Simulation summary

DFT-r2SCAN gives In<sub>3</sub>CuAg<sub>2</sub> [P3m1] an E<sub>form</sub> of 0.11 eV/atom.

BEEF-vdW predicts that PtMnSe<sub>4</sub> [C2/m] (remark: doubtful: it relaxed to a cell whose proportions differ from the given one's by over 8%) has a lowest zone-center optical phonon frequency (negative if imaginary) of 67.91 cm⁻¹.

TM predicts that Pt<sub>2</sub>Ru<sub>3</sub>Sc<sub>6</sub> [Immm] has a calculated E<sub>gap</sub> of 0.00 eV.

MACE-MPA-0 (machine-learned potential) gives AlLiNiSc [F-43m] a lowest zone-center optical phonon frequency (negative if imaginary) of 169.8 cm⁻¹.

PET-OMat-S (machine-learned potential) predicts that Fe3Al [Fm-3m] (+2% biaxial strain in the (111) plane, other dimensions held) has an elastic strain energy of 9.919 meV atom⁻¹ and an average in-plane normal stress (+ tensile, − compressive) of 6.395 GPa.

DFT-r2SCAN predicts that Nb<sub>2</sub>SrBa<sub>3</sub>O<sub>9</sub> [P6<sub>3</sub>/mmc] (+1% biaxial strain in the (0001) plane) has a (0001) out-of-plane strain of -0.836 %.

DFT-HSE06 gives HgGeTeO<sub>6</sub> [P312] a calculated E<sub>gap</sub> of 2.33 eV.

HSE12 gives TaSn<sub>2</sub>MnO<sub>8</sub> [Immm] a net magnetization of 0.33 μ_B/atom.